DFT results

DFT-r2SCAN gives the (11-20) surface of HgZn3S3Se [R3m] (5.9 Å film) an electron affinity χ of 3.96 eV.

r²SCAN+rVV10 predicts that a two-dimensional structure of monoclinic WMoS3Se [C2/m] (2 layers thick) has an electron affinity χ of 4.41 eV.

HISS gives a (100)-oriented orthorhombic Si2CSn surface [Fmm2] (16.5 Å thick film) an electron affinity χ of 3.80 eV.

DFT-PBEsol predicts that a (11-20)-oriented trigonal CsAgSnCl6 surface [P312] (13.6 Å thick film) has an electron affinity χ of 4.73 eV.